Calculated properties

Q: What does v2-sregTM give for TiV2Mn (Immm)?
A: The density of electronic states g(E) within roughly 0.4 eV on either side of the Fermi level is 1.018 states/eV per atom.

Task: estimate the r2SCAN result for Ti7Nb3Ga3Sb3 (P-62m).
Answer: density of electronic states g(E) within roughly 0.4 eV on either side of the Fermi level 0.785 states/eV per atom

Task: estimate the GAM result for a neutral P vacancy (site 1 of 4) in Ta3NbP4 (Pmm2) (32-atom cell).
Answer: density of electronic states g(E) within roughly 0.4 eV on either side of the Fermi level 0.290 states/eV per atom

Q: What does PBEsol give for a neutral V_Y center (next to 1 Ag, 12 Ni and 3 Y) in Y3Ni8Ag (Cm) (36-atom cell) (remark: doubtful: it relaxed to a cell whose proportions differ from the given one's by over 8%)?
A: The density of electronic states g(E) within roughly 0.4 eV on either side of the Fermi level is 0.931 states/eV per atom.

Task: estimate the HSE06+D3(BJ) result for a Sn_Te center in 1T-NbTe2 (5.56% Sn) (remark: doubtful: the cells may differ in a second way, such as a distortion that only some of them made, so their differences needn't come from the stated change).
Answer: density of electronic states g(E) within roughly 0.4 eV on either side of the Fermi level 0.353 states/eV per atom

Task: estimate the LDA result for a neutral Cu_i center in Cu6BiO8 (Fm-3m) (30-atom cell).
Answer: density of electronic states g(E) within roughly 0.4 eV on either side of the Fermi level 0.569 states/eV per atom

Task: estimate the HSE06 result for an O_N center (site 1 of 4) in Hf2Ti5N7 (R-3m) (14.3% O).
Answer: density of electronic states g(E) within roughly 0.4 eV on either side of the Fermi level 0.309 states/eV per atom

Task: estimate the LDA result for V5RhSi2 (P-4m2).
Answer: density of electronic states g(E) within roughly 0.4 eV on either side of the Fermi level 0.688 states/eV per atom